Simulation summary

a-Al2O3 slab with 7.2 surface OH per nm², reaction O-[C3H9Si]* + ZnEt2 → O-ZnEt* + [C3H9Si]Et (ZnEt2 = diethylzinc) at a full inhibitor layer of (dimethylamino)trimethylsilane (bound by SiMe3(NMe2) + H* → SiC3H9* + C2H7N; 2.7 per nm²), less one molecule per cell,, 1.11 nm² of surface per supercell
functional: r2SCAN+rVV10
remark: one patch of a glass that a learned potential made; the slab has a lower form
Si–C distance of the forming or breaking bond in the activated complex: 2.29 Å
Zn–O distance of the forming or breaking bond in the activated complex: 1.94 Å
Si–O distance of the forming or breaking bond in the activated complex: 1.82 Å
Zn–C distance of the forming or breaking bond in the activated complex: 2.14 Å